PBEsol+D3(BJ) gives the (11-20) surface of BaGaAl in P-6m2 (8.9 Å film) a work function Φ of 3.03 eV. PBEsol predicts that the ScZr3Cu4 (110) surface in P4/mmm, #123 (film thickness 11.3 Å) has an average DOS within approximately ±0.2 eV of the Fermi level of 1.193 states/eV per atom. HSE06 gives Co incorporated on the Ni sublattice (Co(Ni)) (site 1 of 2) in RhNi3Al4 in P4/mmm, #123 (substituted fraction x = 1/12) an energy of substitution of 0.74 eV. r²SCAN+D3(BJ) predicts that a sheet of AsP in P21/m, #11 (2-layer stack) has a cleavage energy Ecl of 0.31 J m⁻². r²SCAN gives the (11-20) surface of BaNi3 in P63/mmc (10.2 Å film) a γ_surf of 1.23 J m⁻². HSE06 predicts that a neutral Ga-on-Ge antisite in La3FeGa3Ge2 in P31m (27-atom cell) has an average DOS within approximately ±0.4 eV of the Fermi level of 0.432 states/eV per atom. r²SCAN gives MgLaSc2Pd4 in R-3m a volume of 19.8 Å^3/atom. PET-OMat-S (machine-learned potential) predicts that the PtAuAg2 (11-20) surface in R-3m, #166 (film thickness 5.6 Å) has a γ_surf of 1.14 J m⁻². PBEsol gives a neutral Sb-site vacancy (V(Sb)) (site 2 of 3) in ordered In0.25Ga0.75As0.25Sb0.75 in Pmm2, #25 (pure-element reservoirs, 32-atom supercell) a formation energy E_f of 1.93 eV. vdW-DF-cx gives Au incorporated on the Cu sublattice (Au(Cu)) in chalcostibite copper antimony disulphide (substituted fraction x = 1/8) (remark: doubtful: it includes the strain energy of another functional's geometry) an energy of substitution of 1.03 eV. PBEsol gives a (100) film of CaMn2NP (≈7-Å-thick layer with the outermost Mn substituted by Ni, indices in the ordered crystal's lattice basis) an average nearest-neighbor distance of 1.992 angstrom, a z_max − z_min of the atomic positions of 5.475 angstrom and a separation between a replacement atom and the closest atom in the rest of the thin film of 1.716 angstrom. r²SCAN gives La5Pd5Zn2 in C2/m, #12 a lattice constant a of 15.54 angstrom, a unit cell dimension b of 4.084 angstrom and a unit cell dimension c of 11.43 angstrom. MS-B86bl gives a neutral Cu self-interstitial (Cu(i)) in Au5Ag2Cu in C2/m, #12 (cell size N_atoms = 32) an average DOS within approximately ±0.4 eV of the Fermi level of 0.297 states/eV per atom. r²SCAN gives neutral C in an interstitial position (C(i)) in AgGa7 in Fm-3m, #225 (32-atom supercell, Ga-rich conditions) (remark: doubtful: it includes the strain energy of another functional's geometry) a formation energy E_f of 2.39 eV. r²SCAN gives the Sc3Pd2 (110) surface in P4/mmm, #123 (film thickness 6.9 Å) an average DOS within approximately ±0.2 eV of the Fermi level of 0.982 states/eV per atom. r²SCAN gives Ir incorporated on the Al sublattice (Ir(Al)) in chromium aluminium carbide MAX phase in P63/mmc, #194 (substituted fraction x = 1/8) a lattice constant a of 2.825 angstrom, a unit cell dimension c of 12.85 angstrom, a mean dopant-site bond length (CN = 12) of 2.763 angstrom and a relative change in volume per atom of 1.930 %.